DFT results

Formula  Symmetry  Method  Result
PdRuMg₄La₂  Amm2  r2SCAN  PDOS(EF) of lanthanum 5d orbitals per eV per atom of La 1.00; PDOS(EF) of lanthanum 4f orbitals per eV per atom of La 0.11; PDOS(EF) of ruthenium 4d orbitals per eV per atom of Ru 0.60; PDOS(EF) of palladium 4d orbitals per eV per atom of Pd 0.12
MoZr₂Ge₆  C222  r2SCAN  density of electronic states at εF 0.24 per eV per atom
Fe₂ScSiC  Cmcm  r2SCAN  elastic stiffness constant C44 66.5 GPa; elastic stiffness constant C55 112 GPa; elastic stiffness constant C66 73.4 GPa
Sc₂Ba₂O₅  Ima2  r2SCAN  elastic stiffness constant C44 47.9 GPa; elastic stiffness constant C55 56.9 GPa; elastic stiffness constant C66 56.3 GPa
NiGeSbO₆  P3̄1c  r2SCAN+U  largest local spin moment inside an integration sphere 1.77 μ_B; energy of the most stable non-altermagnetic spin configuration with respect to the most stable altermagnetic one -107 meV per magnetic atom
TlCuIrBr6  C2  r2SCAN+rVV10  mean atomic volume 29.5 Å3/atom
Al₈Cu₄Nd  I4/mmm  r2SCAN  volume-normalized absorption cross section of a small nanosphere in water (400–700 nm) 9.1 μm²/μm³; volume-normalized absorption cross section of a small nanosphere in water (700–1350 nm) 3.6 μm²/μm³
YCo2GeB  I4mm  r2SCAN  volume-normalized absorption cross section of a small nanosphere in water (400–700 nm) 16 μm²/μm³; volume-normalized absorption cross section of a small nanosphere in water (700–1350 nm) 6.9 μm²/μm³
Zr3Al  P63/mmc  r2SCAN  PDOS(EF) of zirconium 4d orbitals per eV per atom of Zr 0.68; PDOS(EF) of aluminum 3p orbitals per eV per atom of Al 0.18
TlLi₂AsBr₆  R3̄  r2SCAN+rVV10  splitting of the top two valence bands 1.00 eV
Bi₃Sn  R3̄m  r2SCAN+rVV10  nearest-neighbour Bi–Bi distance 3.03 Å; closest Sn–Bi contact distance 3.06 Å
TcPaH₅  Immm  r2SCAN  PDOS(EF) of protactinium 6d orbitals per eV per atom of Pa 0.093; PDOS(EF) of protactinium 5f orbitals per eV per atom of Pa 1.03; PDOS(EF) of technetium 4d orbitals per eV per atom of Tc 0.16; PDOS(EF) of hydrogen 1s orbitals per eV per atom of H 0.007